Calculated properties

K2CAs2 in C2/m; PBEsol; ΔH_f 0.07 eV per atom
hexagonal CoPtNi in No. 187; PBEsol+DMFT; largest paramagnetic-state d-shell local moment at long times 1.443 Bohr magnetons; highest instantaneous on-site magnetic moment of the d electrons 1.835 Bohr magnetons; quasiparticle mass enhancement 2.824
NbSeTe, two-dimensional (2D) nanosheet, untwisted bilayer, Se facing a hollow of the other layer; r2SCAN+D3(BJ); D(E) averaged from about 0.2 eV below to about 0.2 eV above E_F 0.953 states/eV per atom; adhesion energy between the two layers 0.441 J/m2
tetragonal Al2SSe2 in No. 109; PBEsol; E_onset (α = 10 μm⁻¹) 3.800 eV; reflectivity R(λ = 589 nm) 18.81 %; n(589 nm) 2.532; k (589 nm) 0.000; n(193 nm) 2.086; k (193 nm) 2.304
orthorhombic ZrCr2Se in No. 63; r2SCAN (remark: not the ground state; doubtful); volume 15.7 Å^3/atom
monoclinic Pb3SnSeSTe2 in No. 6, superlattice with a 2 + 2 repeat; r2SCAN+rVV10 (remark: doubtful: it includes the strain energy of another functional's geometry); ΔH_f -0.52 eV per atom
monoclinic HgInGaS4 in No. 3, superlattice with a 2 + 2 repeat; LAK (remark: doubtful: it includes the strain energy of another functional's geometry); ΔH_f -0.66 eV per atom
orthorhombic Mn2Cu5Ni5 in No. 25, superlattice with a 1 + 1 repeat; HISS (remark: not the ground state); D(E) averaged from about 0.4 eV below to about 0.4 eV above E_F 0.241 states/eV per atom; DOS spin polarization near E_F -6.58 %; largest local spin magnetic moment μ_spin 4.271 Bohr magnetons
tetragonal Ti4MoCo3 in No. 123; PBEsol+DMFT; calculated E_g 0.00 eV
CuAgSc2S4 in P2221, 2 + 2 superlattice; HSE06; ρ_calc 3.555 g/cm3; average nearest-neighbor distance ⟨d_NN⟩ 2.421 angstrom; unit cell dimension a 5.614 angstrom; lattice parameter b 11.61 angstrom; c 5.583 angstrom; average distance d_avg from Cu to the 4 nearest atoms 2.369 angstrom
SiP, two-dimensional (2D) nanosheet; rVV10; calculated E_g 1.60 eV
cubic Ta3Rh in No. 223; MACE-MPA-0 (machine-learned potential); volume 16.9 Å^3/atom
orthorhombic Sr2Pd2Ga in No. 43; GAM; D(E) averaged from about 0.4 eV below to about 0.4 eV above E_F 0.517 states/eV per atom
Pb2H2O2ClBr in P3m1; MACE-MPA-0 (machine-learned potential); bulk modulus 38 GPa
ErHCl, two-dimensional (2D) nanosheet, parallel-stacked bilayer, Cl on top of H; r2SCAN+D3(BJ); net spin moment 0.95 μB/atom
zircon-type LuVO4; PBEsol; electron band mass 1.09 mₑ